Computed values

Task: estimate the HSE06 result for Li2Sn3Br8 (C2/m, No. 12).
Answer: calculated band gap 3.14 eV

Task: estimate the r2SCAN result for La4Ag3Ga2 (P-3m1, No. 164).
Answer: volume 26.0 Å³/atom

Task: estimate the r2SCAN result for MgMoRh6 (P4/mmm).
Answer: electrons per atom (filled shells, Mo 4d) 5.0, band centre from the Fermi level (filled shells, Mo 4d) -3.18 eV, electrons per atom (filled shells, Rh 4d) 8.3 and band centre from the Fermi level (filled shells, Rh 4d) -2.81 eV

Q: What does r2SCAN+U give for Ba3Fe2ZrO8 (P-3m1, No. 164)?
A: The largest spin moment within a sphere is 3.63 μB.

Task: estimate the r2SCAN result for MgHfCo2 (P4/mmm, No. 123).
Answer: interband ε2 (3 eV) 15 and interband ε2 (5 eV) 9.5

Task: estimate the r2SCAN result for Cr3Co3B4 (Amm2).
Answer: plasma frequency 2.74 eV, rms Fermi velocity 2.12 ×10⁵ m/s, resistivity times mean free path 15.1 ×10⁻¹⁶ Ω m², lowest plasma frequency 2.53 eV, highest plasma frequency 3.09 eV and resistivity times mean free path along best axis 12.0 ×10⁻¹⁶ Ω m²

Q: What does r2SCAN give for Pt3Sn2Ge2 (C2/m, No. 12)?
A: The electrons per atom (filled shells, Ge 4s) is 1.6, the band centre from the Fermi level (filled shells, Ge 4s) is -8.90 eV, the electrons per atom (filled shells, Ge 4p) is 2.6 and the band centre from the Fermi level (filled shells, Ge 4p) is -4.09 eV.

Q: What does HSE06 give for FrTiPo2 (C2/c, No. 15)?
A: The calculated least direct gap is 1.83 eV and the calculated band gap with spin-orbit coupling is 1.81 eV.